Crystal, Space group, Theory, Remark, Result
cubic Ba2LuFeO6, #225, LAK, not the ground state, V/N 14 Å³/atom
orthorhombic Li2SOH2, #31, MACE-MPA-0 (machine-learned potential), -, E_f -1.2 eV/atom
monoclinic Ga2Te3, #11, r²SCAN, -, softest optical mode frequency at q = 0 (negative if unstable) -34.67 cm⁻¹
Zr6Cr3Ir2Au, Cmmm, TM, -, "near-Fermi-level density of states (DOS, window half-width ≈ 0.4 eV) 0.773 states/eV per atom; spin polarization near E_F -41.86 %; largest atomic spin magnetic moment 1.720 Bohr magnetons"